Computed values

Task: estimate the PBEsol ΔSCF on r²SCAN+rVV10 geometries result for a Sn atom (in C6H18N3Sn; bonded to 3 N, and to Ge of the surface) of the adsorbed product of the step Ge-H* + Sn(NMe2)4 → Ge-Sn(NMe2)3* + HNMe2 on Ge(100)-(2×1):H with H–Ge–Ge–H dimers (coverage 0.78 per nm²) (remark: its lab check passed, but had no case like this; its calibration, in a metal, may not carry over; the product may have lower forms).
Answer: E_B(Sn 3d5/2) (adsorbate-free surface E_vac = 0, calibrated to one experimental line) 489.97 eV